At the HSE06 level, La on Al's site next to Zn on Al's site in α-Al2O3 in R-3c (remark: the host may rearrange around La_Al–Zn_Al(+2); another spin is within 0.1 eV) shows a total magnetic moment in charge state +2 of 3 μ_B.

According to HSE06, calcium at the zirconium position adjacent to titanium at the zirconium position in m-zirconia (remark: the host may rearrange around Ca_Zr–Ti_Zr(+1); a lower state of Ca_Zr–Ti_Zr(+1) may be missing) has a total magnetic moment in charge state +1 of 1 μ_B.

According to HSE06, hafnium at the aluminum position adjacent to silicon at the aluminum position in wurtzite aluminum nitride has a total magnetic moment in charge state +2 of 0 μ_B, a total magnetic moment in charge state +1 of 1 μ_B, a total magnetic moment in charge state 0 of 0 μ_B and a total magnetic moment in charge state -1 of 1 μ_B.

At the HSE06 level, Zn on Si's site next to interstitial Li in diamond cubic Si in Fd-3m shows a total magnetic moment in charge state 0 of 1 μ_B and a total magnetic moment in charge state -1 of 0 μ_B.